DFT results

| crystal | space group | system | functional | remark | result |
|---|---|---|---|---|---|
| Ga2O3 | C2/m, monoclinic | migration of the sodium interstitial, β-phase, q=+1 | HSE06 | - | migration energy along [0 1 0] 0.37 eV |
| YOF | - | migration of the lithium interstitial, rhombohedral, q=+1 | HSE06 | The lowest form's or the saddle's largest moves, in the smaller cell and then in HSE06, add up to over 0.8 Å, so HSE06's value is less sure; this method missed its lab check | (0 0 1) in-plane migration barrier 1.92 eV |